amorphous InGaZnO₄ cooled from the melt at 3 K/ps, O atom (neighbours Zn at 1.84 Å (which has 4 O), Zn at 1.91 Å (4 O), In at 2.03 Å (5 O); 2.3 Å from the defect) at an O vacancy holding one H (charge -1; as H on metal; the missing O was bonded to 2 In and 1 Zn; nearest metals In at 1.8 Å, In at 1.8 Å, Zn at 2.0 Å, Ga at 3.0 Å and Ga at 3.4 Å) / DFT-r2SCAN (remark: not checked against measurements; a learned potential made the glass; metals trap two of the electrons, and in HSE06 such forms are almost never as stable as charge +1; without the cell's charged background, about 0.2 eV higher per unit of positive charge; with the core hole its sign may differ) / initial-state O 1s binding-energy shift (relative to its element's mean in the defect-free film): -0.89 eV / initial-state O 1s binding-energy shift (relative to the same atom without the defect): -0.59 eV